Q: What does transition-state theory on optB88-vdW//r²SCAN+rVV10 (no better than guessing on published processes) give for the initial uptake of MoO2Cl2 after the inhibitor phenol (100 Pa; a full layer wherever it stays) on bare Mo(110) vs. amorphous Si$_{3}$N$_{4}$, NH$_{2}$ and NH densities 4.3 and 4.3 nm⁻² (p$_{precursor}$ = 10 Pa) (remark: r2SCAN+rVV10 missed its lab check on sticking probabilities; first steps on ideal surfaces, not a film's selectivity; one patch of a glass that a learned potential made; the limits are for a further step that takes 1 s or no time; the slab has a lower form; this approach missed its lab check on selectivity; uptake on Mo(110) is rough)?
A: The lower bound on the base-10 logarithm of the uptake rate on Mo(110) relative to Si$_{3}$N$_{4}$ at 250 °C is -6.4 and the upper end of the range of log10(rate on Mo(110) / rate on Si$_{3}$N$_{4}$) for uptake at 250 °C is 1.5.